DFT results

Compound & Symmetry & System & Functional & Remark & Result \\
\hline
cubic ruthenium monoaluminide & Pm-3m, No. 221 & palladium diffusion via vacancies, initial Pd substitution on the Al sublattice with an Al vacancy, most stable pair places Pd on a Ru site, chemical-potential bounds set by the pure elements or zero vacancy formation energy, no other compounds considered & r2SCAN & this method missed its lab check; a structure wasn't relaxed in its final electronic state; a lower, disordered structure isn't counted; an upper bound; the vacancy wasn't relaxed in its final electronic state; diffusion in real samples may be far faster & diffusion activation energy at the equilibrium vacancy concentration under Ru-rich conditions 5.19 eV; diffusion activation energy at the equilibrium vacancy concentration under Al-rich conditions 6.61 eV \\
boron nitride & - & struck N lattice atom, hexagonal BN structure, bonded to 3 B, 192-atom cell at 0 K, at r2SCAN+rVV10's lattice, kicked about 3° off [10-10], 57° from pointing at a bonded neighbour, on a line that passes 0.1 Å from the B atom 2.9 Å ahead, one trajectory after a recoil of 32.6 eV & HSE06 on r2SCAN geometries & not checked against measurements & total formation energy of the relaxed residual defects 10.32 eV \\